Formula; System; Theory; Remark; Log10 of the zero-point-corrected forward rate per second (at 125 °C); Log10 of the zero-point-corrected forward rate per second (at 400 °C)
Si dangling bond with mixed back-bonding (two O, one Si) near SiO2-covered Si(001), model 2; 0.9 Å into the amorphous SiO2 from interface 1, total charge 0, reaction: Si-F + H2O → Si-OH + HF; r²SCAN+rVV10 + transition-state theory with a kT/h prefactor; "one path at one site in one model; not checked against measurements"; -3.1; 3.7